* reaction Ru(PhEt)* + O* → Ru(cyclo[C(CH2CH2)CHCHCHCHCH])* + OH* on Ru(10-15), PhEt: ethylbenzene: harmonic transition-state theory on r2SCAN+rVV10//rev-vdW-DF2 (remark: the same calculation in rev-vdW-DF2 missed its lab check on barriers; an adsorbate's ring lies on the surface, and has nearly left its metal) common logarithm of the rate constant of the forward reaction in s⁻¹ per site, at 200 °C and unit coverages -7.0, common logarithm of the rate constant of the forward reaction in s⁻¹ per site, at 300 °C and unit coverages -3.6, common logarithm of the rate constant of the forward reaction in s⁻¹ per site, at 400 °C and unit coverages -1.2